Computed values

intermetallic Zr2V3IrGa2 in Imm2; optB88-vdW (remark: doubtful: it includes the strain energy of another functional's geometry); energy of mixing from Zr5IrGa2 and V5IrGa2 in the I4/mmm structure: 135.4 meV/atom